DFT results

Q: What does r2SCAN-D4/SMD//B3LYP-D4 give for the wet-etch step in which aqueous H$_2$O$_2$ breaks the Al-O bond of the Al$_2$O$_3$ cluster model Al(OH)$_2$(H$_2$O)-OAl(OH)$_2$(H$_2$O) while keeping its own O-O bond (3 further explicit waters, etchant at 1 mol/L, a path on which the metal first binds the new group) (remark: this method missed its lab check; includes the metal's uptake of water; the metal may hold too few waters; forms with a further bridge, which can be much lower, were left out)?
A: The Gibbs energy of the reactant complex relative to the separated reactants (25 °C) is -23.5 kJ/mol, the Gibbs energy of the second intermediate relative to the separated reactants (with the bond whole and a new group other than water on the metal, 25 °C) is -18.6 kJ/mol and the Gibbs energy of the third transition state relative to the separated reactants (Al-O breaks and H transfer, 25 °C) is 20.3 kJ/mol.

Task: estimate the B3LYP-D4/C-PCM with no outer waters result for aqueous-phase [Zr(H$_3$SiO$_4$)$_2$(H$_2$O)$_6$]2+ (dodecahedral, singlet, ligand bound by 2 O, protonated at O ×6; ligand, in any protonation state: silicate).
Answer: O-H bond length of the most positive H 0.970 Å, zero-point energy 648.5 kJ/mol and coordination number of Zr 8

Task: estimate the RPBE//r2SCAN+rVV10 result for the removal of one surface atom as H2O(g) on F-bearing fluorinated hexagonal La$_2$O$_3$(0001), restructured, after 5.0 HF/nm² have adsorbed (1.20 nm² cell) (remark: not checked against measurements; a rebuilt layer, which a real surface needn't reach; an upper bound).
Answer: removal energy (at the easiest site found, with any ligands taken from the surface) 0.85 eV

Task: estimate the TASK on r2SCAN geometries result for AlSb:Cd (F-43m, [Cd] = 1.1×10²¹ cm⁻³, 6.25% of the Al sublattice) (periodic array of neutral dopants, at the undoped r2SCAN+rVV10 lattice, no spin-orbit coupling) (remark: the same calculation in HSE06 missed its lab check).
Answer: calculated change in the band gap (undoped host with as many holes in jellium) 0.039 eV, optical effective mass (undoped host with as many holes in jellium) 0.438 m_e and unscreened plasma energy (undoped host with as many holes in jellium) 1.84 eV

Task: estimate the rev-vdW-DF2 result for an adlayer of atomic O on Al-terminated Ni2Al3(10-11) (1.21 nm² cell) (remark: not checked against measurements; the surface itself rearranges; lies above a mixture of thinner and denser layers in rev-vdW-DF2; may be far too high, as forms that rebuild the surface were set aside).
Answer: mean formation energy per adsorbate (14.1 per nm², against O2(g)) -4.36 eV

Task: estimate the r2SCAN+rVV10 result for an O atom (bonded to 3 Si of the surface) of adsorbed atomic O on bare 4H-polytype SiC(11-20) (coverage 0.93 per nm²) (remark: a bond of the surface opens).
Answer: shortest bond length O-Si (to the surface) 1.74 Å, longest bond length O-Si (to the surface) 1.83 Å and height above the adsorbate-free surface's top heavy atom -0.3 Å

Task: estimate the PBE0-D3(BJ)/SMD//B3LYP-D4 result for HF-induced splitting of In(OH)$_2$(H$_2$O)-AsH$_2$ (InAs model cluster) at its In–As bond under aqueous conditions (3 further explicit waters, etchant at 1 mol/L, a path on which the metal first binds the new group) (remark: this method missed its lab check; in ωB97M-V/SMD it lies below a neighboring minimum, so is no barrier from that side; includes the metal's uptake of water; the metal may hold too few waters).
Answer: Gibbs energy of the third transition state relative to the separated reactants (In-As breaks, 25 °C) 29.0 kJ/mol

Task: estimate the ωB97M-V/SMD//B3LYP-D4 result for the second intermediate of Si–N bond scission in Si(OH)F$_2$–NHSiH$_3$ (silicon nitride cluster model) by H$_3$PO$_4$ plus H$_3$O⁺ in aqueous solution (3 further explicit waters, etchant at 1 mol/L, its parts already together, associative path; at this point: adduct).
Answer: Si-N Wiberg bond order (bond to the leaving group) 0.45, intrinsic atomic orbital charge on the central Si 1.96 e and intrinsic atomic orbital charge on the leaving N -0.95 e

Task: estimate the r2SCAN+rVV10 result for the band of the antisymmetric Ta-N stretch of NH bonded to three Ta (the lower in wavenumber of 2 such; 17 modes per cell) on θ-TaN(0001), with a full layer of NH in the places of the next N (0.9 nm² cell) (remark: an idealized termination).
Answer: mean length of the stretching bonds 2.094 Å and Cartesian force constant between the bond's two atoms (along the bond) 8.3 eV/Å²

Q: What does RPBE//rev-vdW-DF2 give for the net reaction W(C$_6$H$_6$)$_2$ (gas) + 3 NH$_3$ (gas) ⟶ W (solid) + 9/2 C$_2$H$_4$ (gas) + 3 HCN (gas) (remark: this method missed its lab check, putting depositions too far uphill)?
A: The electronic reaction energy is 3.64 eV, the reaction free energy with each gas at 1 bar (200 °C) is 0.05 eV, the reaction free energy with each gas at 1 bar (300 °C) is -0.61 eV and the reaction free energy with each gas at 1 bar (400 °C) is -1.26 eV.

Task: estimate the rev-vdW-DF2 on r2SCAN+rVV10 geometries result for the reaction Ge-Ge + H2O → Ge-OH + H-Ge of one molecule with one Ge-Ge bond in a-GeSe (lowest found in a search over such bonds) (remark: the same calculation in r2SCAN+rVV10 missed its lab check on reaction energies; a learned potential made the glass).
Answer: reaction energy (from the free gas and the empty glass, negative if favourable) 0.14 eV

Q: What does RPBE//rev-vdW-DF2 give for an adlayer of NiCp on Al-terminated NiAl(100) (1.49 nm² cell) (remark: not checked against measurements; a forced packing, past saturation)?
A: The mean formation energy per adsorbate (5.4 per nm², against Ni(s), CH4(g) and H2(g)) is 6.77 eV.

Q: What does harmonic transition-state theory on optB88-vdW//rev-vdW-DF2 give for the reaction Rh(Me-amd)(CO)2* → Rh(Me-amd)(CO)* + CO* on Rh(111) precovered with 15.9 Zn per nm² (1.57 nm² cell, Me-amd: N,N'-dimethylacetamidinate) (remark: the same calculation in rev-vdW-DF2 missed its lab check on clean surfaces' barriers; the barrier may be too high, as the path starts above the reactants' lowest state; may be too fast, as any rise to the separated fragments isn't counted)?
A: The log10 of the forward rate constant in s⁻¹ (200 °C) is 4.0, the log10 of the forward rate constant in s⁻¹ (300 °C) is 5.6, the log10 of the forward rate constant in s⁻¹ (400 °C) is 6.8 and the log10 of the reaction probability per collision from the gas (300 °C) is -1.0.

Task: estimate the BEEF-vdW on rev-vdW-DF2 geometries result for an ordered monolayer of C6H6O (R-OH → RO* + H*, R = phenyl, H* on a surface anion) on clean alpha-Al$_2$O$_3$ (1-102) (2.74 molecules per nm², 2 per cell) (remark: this kind of calculation missed its lab check; such changes were mostly too negative).
Answer: change in work function on coating (the step in the vacuum level, with no band bending) -0.31 eV

Q: What does LAK on r2SCAN geometries give for InGaZnO4 (R3m) with Sb on 25% of the Ga sites (3.1×10²¹ cm⁻³) (crystal with Ga and Zn in separate layers, periodic array of neutral dopants, at the undoped r2SCAN lattice, site symmetry m, no spin-orbit coupling) (remark: not checked against measurements)?
A: The shift on doping of the lowest level into which the valence band edge splits is -0.143 eV, the spectral weight of the lowest level into which the valence band edge splits is 9 %, the shift on doping of the second-lowest level into which the valence band edge splits is -0.068 eV, the spectral weight of the second-lowest level into which the valence band edge splits is 34 %, the shift on doping of the third-lowest level into which the valence band edge splits is -0.003 eV and the spectral weight of the third-lowest level into which the valence band edge splits is 43 %.

Q: What does r²SCAN give for an In atom (with a share of the trapped electrons; neighbours O at 2.14, 2.22 and 2.29 Å; nearest metal In at 2.98 Å; 1.41 Å from the defect) at an O vacancy (charge 0; the missing O was bonded to 2 In and 1 Ga; nearest metals In at 1.4 Å, In at 2.3 Å, Ga at 2.4 Å, In at 3.1 Å and Zn at 3.2 Å) in amorphous InGaZnO$_4$ cooled from the melt at 3 K/ps (remark: a learned potential made the glass)?
A: The gain of s electrons in the atom's sphere (relative to the same atom without the defect) is 0.27.

Task: estimate the r2SCAN molecular dynamics result for the recoil ejection of HfCl from the surface of surface-chlorinated monoclinic HfO$_2$(-111), Cl coverage 2.3 terminal + 6.9 bridging per nm² (kick along the outward normal to the group HfCl as a whole, which has 5 Hf-O and 1 Hf-Cl bonds to the surface and whose Hf lies 2.30 Å below the highest atom, 1.31 nm² cell at 0 K) (remark: not checked against measurements).
Answer: outward kinetic energy left to the HfClO2 once it has escaped (estimated after a recoil of 22.82 eV) 0.32 eV, outward kinetic energy left to the HfClO2 once it has escaped (estimated after a recoil of 24.43 eV) 2.12 eV and outward kinetic energy left to the HfClO2 once it has escaped (estimated after a recoil of 27.5 eV) 4.78 eV

Q: What does ωB97M-V/SMD//B3LYP-D4 with 12 explicit outer waters give for the aqueous equilibrium [As(H3SiO4)(OH)2] ⇌ [As(H2SiO4)(OH)2]⁻ + H⁺ (ligand, in any protonation state: silicate) (remark: this method missed its lab check; the method's mean absolute error on like measurements is 1.6 log units)?
A: The pKa at 25 °C is 9.3 and the standard Gibbs energy of reaction at 25 °C is 53.3 kJ/mol.

Task: estimate the PBEsol on HSE06 geometries result for Hf on Si's site next to Hf on Si's site in α-quartz SiO2 (P3221) (charge -1, spin 1/2, about C1 symmetry, nucleus: Hf with 4 O at 1.93 to 1.96 Å, part of the defect, 3.04 Å from the atom with the most spin) (remark: hardly checked against measurements for such a metal; the orbital term is left out, and may be large; the isotropic part lacks core polarization).
Answer: isotropic ¹⁷⁷Hf hyperfine coupling a 193 MHz and axial ¹⁷⁷Hf hyperfine coupling b (A∥ = a + 2b) 14.9 MHz

Task: estimate the r2SCAN-D4//ωB97X-D3(BJ) result for the gas-phase oxidative addition Ni(PF3)3 + CH3CH2I → Ni(C2H5)I(PF3)3 (remark: the same calculation in ωB97M-V missed its lab check on activation energies; backside and radical paths weren't searched).
Answer: activation enthalpy at 298 K (from separated reactants, singlet path) 23.1 kJ/mol

Task: estimate the r2SCAN+rVV10 on rev-vdW-DF2 geometries result for an ordered monolayer of the carboxylic acid C12H24O2 (R-COOH → RCOO* + ½ H2, R = undecyl) on Ir(111) (clean surface) (5.24 molecules per nm², 1 per cell) (remark: this kind of calculation missed its lab check; such changes were mostly too negative).
Answer: change in work function on coating -2.30 eV

Task: estimate the HSE06 on r2SCAN geometries result for an H atom (neighbours Zn at 1.66 Å (which has 3 O), Ga at 1.83 Å (4 O); nearest O at 2.40 and 2.54 Å) at an O vacancy holding one H (charge 0; as H on metal; the missing O was bonded to 2 Ga and 2 Zn; nearest metals Zn at 1.9 Å, Ga at 2.0 Å, Zn at 2.4 Å, Ga at 2.4 Å and Zn at 3.4 Å) in amorphous GaZnO_x (Ga/Zn = 2/1) (remark: a learned potential made the glass; it may ionize in a larger cell; this form is never the stable one in HSE06).
Answer: net s spin on the atom (in its PAW sphere) 0.014 electrons

Task: estimate the DFT-LDA result for HfO$_2$:(La,P) in the polar Pca2₁ phase, on 3.12% and 3.12% of cation sites respectively (stress-free, one quasi-random Hf30LaPO64 cell, single domain, axis 1 the long one and 3 along the polarization as counted from fluorite) (remark: not checked against measurements).
Answer: elastic constant C11 371 GPa, elastic constant C22 372 GPa, elastic constant C33 369 GPa, elastic constant C23 142 GPa, elastic constant C13 129 GPa and elastic constant C12 150 GPa

Q: What does DD-PBE0 on HSE06 geometries give for a pair made of substitutional Sc on the Hf site and substitutional F on the O site in hafnium zirconate (HfZrO$_4$) (Pc) (polar orthorhombic phase, Hf and Zr in alternate (001) planes, charge -1, spin 1/2, on the O site with 2 Hf and 1 Zr at a mean 2.11 Å, about C1 symmetry, nucleus: Zr with 7 O at 2.06 to 2.26 Å, 3.52 Å from the atom with the most spin)?
A: The net spin on the atom (in its Voronoi cell) is 0.022 electrons.